Calculated properties

We ran TASK on ordered WVS0.5Se3.5 (space group P3m1) and found that its magnetic moment is 0.17 μB per atom. When ordered MnAl0.5In0.5 (space group P4/mmm) is calculated with GGA-PBEsol, the magnetic moment is 1.27 μB per atom. When Co4Mn3Fe (space group Im-3m) is calculated with PBEsol+SOC, the magnetic moment is 2.12 μB per atom. When Cr3Si (space group Fm-3m) is calculated with r2SCAN+rVV10 (remark: doubtful), the magnetic moment is 0.50 μB per atom. We ran r²SCAN on EuSc2O4I (space group P4/mmm) and found that its magnetic moment is 0.75 μB per atom. We ran DFT-LDA on Fe2Co3Ge (space group P-3m1) (-3% uniaxial strain along [0001]) and found that its magnetic moment is 1.69 μB per atom. When CoTiNi2N (space group P4/mmm) (on the lattice of CoPtNi2N) is calculated with PBEsol+SOC (remark: doubtful), the magnetic moment is 0.12 μB per atom. We ran r²SCAN on Ir4Fe (space group R-3m) and found that its magnetic moment is 0.63 μB per atom.